## beta-Si3N4 (No. 176), As substituting for N, charge 0, on the N site with 3 Si at 1.73 to 1.74 Å, atom: Si with 3 N at 1.72 to 1.75 Å and 1 As at 2.19 Å, 2.2 Å from the defect
r²SCAN ΔSCF results
remark: such values missed their lab check; the frozen core may make Si's shifts 10 to 20% too large
core-level Si 2p binding-energy shift (relative to the perfect crystal): -0.75 eV
initial-state part of the Si 2p shift (relative to the perfect crystal): -0.39 eV
final-state (screening) part of the Si 2p shift (relative to the perfect crystal): -0.36 eV

## cleavage of the Ge-H bond in Ge(GeH3)2F-H (Ge cluster model) by aqueous HF2⁻, 3 additional explicit water molecules, 1 M etchant, associative mechanism
r²SCAN-D4/SMD//B3LYP-D4 results
remark: this method missed its lab check
Gibbs energy of the reactant complex relative to the separated reactants (25 °C): 25.4 kJ/mol
Gibbs energy of the intermediate relative to the separated reactants (adduct, 25 °C): 22.0 kJ/mol
Gibbs energy of the second transition state relative to the separated reactants (Ge-H breaks and H transfer, 25 °C): 100.1 kJ/mol
Gibbs energy of the product complex relative to the separated reactants (25 °C): -7.5 kJ/mol